| Crystal | Space group | System | Method | Remark | Result |
|---|---|---|---|---|---|
| orthorhombic Mg7ZnSeTe7 | Pmm2 | - | HSE06 hybrid DFT | - | mean distance from Zn to its 4 nearest neighbours 2.702 Å |
| tetragonal K5PdO2I | P4/mmm | - | DFT-LDA | - | computed widest gap near the Fermi level 0.567 eV; computed gap between filled and empty levels 0.567 eV |
| trigonal TiMo2Se2Te4 | P3m1 | neutral tellurium monovacancy (site 1 of 4), 36-atom cell, from the pure elements | DFT-LDA | doubtful: it includes the strain energy of another functional's geometry | formation energy 3.00 eV |
| VRu | - | thin film exposing the (110) face, about 13 Å thick, with Pt for the outermost Ru | HISS | - | work function 4.84 eV |
| tetragonal NbWMo2Si8 | I4/mmm | neutral molybdenum monovacancy, 24-atom cell | r2SCAN meta-GGA | - | density of states within about 0.4 eV of the Fermi level 0.270 states/eV per atom |
| monoclinic Ba2LaHfO6 | C2/m | zirconium atom occupying a hafnium lattice site, 1 in 4 | r2SCAN meta-GGA | - | lattice constant a 10.66 Å; lattice constant b 6.152 Å; lattice constant c 6.227 Å; mean distance from the doped site to its 6 nearest neighbours 2.101 Å; change in volume per atom 0.211 % |
| WO3 | P63/mcm | P substituting for O (next to 1 W), 1 in 18 | DFT (PBEsol) | doubtful: the cell isn't fully relaxed | substitution energy 5.78 eV |
| TaNb2MoS8 | Cm | neutral Ta-on-Nb antisite (site 2 of 2), 24-atom cell, from the pure elements | rVV10 | - | formation energy 0.04 eV |
| tetragonal LuAg2O4 | I41/a | - | DFT (PBEsol) | - | computed band gap 0.00 eV |
| monoclinic TiMo2Al8 | Cm | neutral aluminum monovacancy (site 3 of 8), 33-atom cell | r2SCAN meta-GGA | - | mean outward shift of the defect site's first shell of neighbours -0.019 Å; largest shift of a host atom 0.130 Å |
| orthorhombic Co3Ni3In2 | Fmmm | - | SevenNet-0 (machine-learned potential) | - | shear modulus (Hill average) 48.12 GPa; Young's modulus (Hill average) 131.1 GPa; highest zone-centre vibration of the computed cell 249.1 cm⁻¹; Poisson's ratio (Hill average) 0.362; longitudinal speed of sound in a polycrystal 4.921 km/s; transverse speed of sound in a polycrystal 2.287 km/s |
| TiSn3S6Se2 | C2 | Sb substituting for Se, 1 in 4 | r2SCAN+SOC | doubtful: it includes the strain energy of another functional's geometry | substitution energy 1.65 eV |
| Au5Ga2Ge2 | C2/m | - | DFT (PBEsol) | - | formation energy -0.07 eV per atom |
| monoclinic In2GaAl3P6 | C2 | neutral phosphorus monovacancy (next to 2 Al and 2 In), 36-atom cell | r2SCAN+D3(BJ)-ATM | doubtful: the moment doesn't fit the electron count, so bands are partly filled on this k-mesh | net spin moment of the cell 0.833 μB; largest spin moment on one atom 0.094 μB |
| orthorhombic BaLa3In2 | Pmc21 | lead atom occupying an indium lattice site (10-fold site), 1 in 8 | r2SCAN meta-GGA | - | density of states within about 0.4 eV of the Fermi level 0.973 states/eV per atom |
| rhombohedral K3AuSe2 | R-3c | neutral selenium on the gold site, 24-atom cell, from the pure elements | DFT-LDA | doubtful: it includes the strain energy of another functional's geometry | formation energy 0.30 eV |
| Pd2AgGa | - | thin film exposing the (110) face, about 8 Å thick, with Li for the outermost Ag | BEEF-vdW | doubtful | density of states within about 0.2 eV of the Fermi level 0.309 states/eV per atom |
| monoclinic In2AlAs3 | P21 | neutral arsenic monovacancy (next to 1 Al and 3 In), 48-atom cell | r2SCAN meta-GGA | - | computed widest gap near the Fermi level 0.816 eV; computed gap between filled and empty levels 0.000 eV |
| orthorhombic BaHg2 | Imma | (110) surface plane, 8.6 Å film | BEEF-vdW | - | density of states within about 0.2 eV of the Fermi level 0.932 states/eV per atom |
| MnFe2ZnN | P4/mmm | neutral Mn-on-Zn antisite, 30-atom cell | r2SCAN meta-GGA | - | density of states within about 0.4 eV of the Fermi level 0.520 states/eV per atom; spin polarisation near the Fermi level -60.96 %; net spin moment of the cell 53.42 μB; largest spin moment on one atom 3.789 μB |
| orthorhombic Rb2PdF3Cl | Amm2 | neutral rubidium monovacancy, 28-atom cell, from the pure elements | OFR2 | doubtful: it includes the strain energy of another functional's geometry | formation energy 4.56 eV |
| VMn3Te8 | - | chromium atom occupying a manganese lattice site in a sheet, 1 in 9 | DFT (PBEsol) | doubtful | net spin moment of the cell 25.87 μB |
| orthorhombic Ca2PdAu | Cmmm | - | SevenNet-0 (machine-learned potential) | - | volume 23.4 Å³ per atom |
| monoclinic Li3LuBr6 | C2 | - | HISS | - | computed widest gap near the Fermi level 6.419 eV; computed gap between filled and empty levels 6.419 eV |
| tetragonal Ti3Co2Cu | P4/mmm | - | SOGGA | doubtful: it includes the strain energy of another functional's geometry | formation energy -0.29 eV per atom |
| CrSi2 | Fddd | neutral Cr-on-Si antisite, 36-atom cell, Si-rich | DFT-LDA | doubtful: it includes the strain energy of another functional's geometry | formation energy 2.96 eV |
| tetragonal Ba2CuZnO4 | P4/mmm | antimony atom occupying a copper lattice site, 1 in 4 | DFT-LDA | doubtful: it includes the strain energy of another functional's geometry | substitution energy 0.94 eV |
| rhombohedral CdHg3Se3S | R3m | - | PBE0-1/3 | doubtful: it includes the strain energy of another functional's geometry | energy of mixing from CdHg3Se4 and CdHg3S4 in the P-43m structure 4.143 meV/atom |
| monoclinic YScTi2O7 | C2 | nitrogen atom occupying an oxygen lattice site (site 3 of 4), 4.76% N | DFT (PBEsol) | - | net spin moment of the cell 1 μB; largest spin moment on one atom 0.512 μB |
| rhombohedral HfZr2MoC4 | R3m | neutral hafnium monovacancy, 32-atom cell | r2SCAN meta-GGA | - | density of states within about 0.4 eV of the Fermi level 0.348 states/eV per atom |
| rhombohedral Co2PtNi2 | R-3m | (10-11) surface plane, 4.4 Å film | DFT-LDA | - | work function 5.02 eV |
| chalcopyrite silver indium sulfide | I-42d | mercury atom occupying an indium lattice site, 1 in 10 | PET-OMat-S (machine-learned potential) | - | substitution energy 1.62 eV |